Computed values

| Formula | Space group | System | Functional | Remark | Result | experiment |
|---|---|---|---|---|---|---|
| ZnCN2 | P42/mmc | - | HSE06 | without LO-TO splitting | highest-frequency Γ mode without LO–TO splitting 2314 cm^-1 | - |
| SrPbBr2F2 | P4mm, #99 | - | HSE06 | - | calculated direct gap E_g^dir 4.37 eV | - |
| Dy2Pd4InBi | P4/mmm, #123 | - | r2SCAN | - | V/N 19.8 Å^3/atom | - |
| Ca2Lu5As5 | I4/mmm | - | r2SCAN | - | total magnetic moment per atom 0.05 μB/atom | - |
| KSb | P21/c, #14 | - | Boltzmann equation in r2SCAN+rVV10 | - | direction-averaged lattice contribution to the thermal conductivity at 300 K from Boltzmann transport theory at the r2SCAN level 0.76 W/mK; smallest eigenvalue of the κ_L tensor at 300 K (r2SCAN-BTE) 0.61 W/mK; max/min LTC anisotropy at 300 K (DFT-r2SCAN + BTE) 1.63 | - |
| CaZn2P2 | P-3m1 | gap: HSE06, wavelength: 589, thickness: 500 | r2SCAN with independent particles and HSE06's gap, at long wavelengths | - | static refractive index in the independent-particle approximation 3.02; independent-particle birefringence Δn in the long-wavelength limit 0.002 | - |
| La3Ru2Ge3 | Cmcm, #63 | - | r2SCAN | - | mass per unit volume 7.54 g/cc; energy relative to competing phases 81 meV per atom; energy of cohesion 5.23 eV atom⁻¹; total density of states (TDOS) at E_F 0.68 per eV per atom | - |
| GaTeCl | Pnnm | - | vdW-DF3-opt2 | - | mass per unit volume 4.51 g/cc; energy relative to competing phases -49 meV per atom | GaTeCl (phase not stated): density = 4.17 g/cm³ |
| Li2Pd | P6/mmm, #191 | - | r2SCAN | - | mass per unit volume 4.79 g/cc; energy relative to competing phases -22 meV per atom; total density of states (TDOS) at E_F 0.23 per eV per atom | - |
| SrNdBi6 | Fm-3m | - | PBEsol, fully quasi-harmonic | - | full-QHA α_V/3 at 300 K (PBEsol) 25.7 ppm/K | - |
| ZrIrBe | Pnma, #62 | - | r2SCAN | - | calculated E_gap 0.00 eV | - |
| CuInSnS4 | Imma, #74 | - | HSE06 | - | enthalpy of formation -0.55 eV atom⁻¹ | - |
| AcHO | R-3m, #166 | - | r2SCAN | - | V/N 17.7 Å^3/atom | - |
| InGaS2 | P21/m, #11 | start: r²SCAN | G₀W₀@r2SCAN | - | smallest direct quasiparticle gap from G0W0 on top of r2SCAN 2.54 eV; energy difference between the lowest direct and fundamental quasiparticle gaps (G₀W₀, r²SCAN starting point) 0.00 eV | - |
| LiPt2Cd5 | R-3m, #166 | - | r2SCAN | - | total magnetic moment per atom 0.00 μB/atom | - |
| NaPbSeBr | P4/nmm, #129 | - | DD-RSH-CAM with spin-orbit coupling | - | calculated minimum direct energy gap less the fundamental gap with the dielectric-dependent range-separated hybrid DD-RSH-CAM 0.00 eV | - |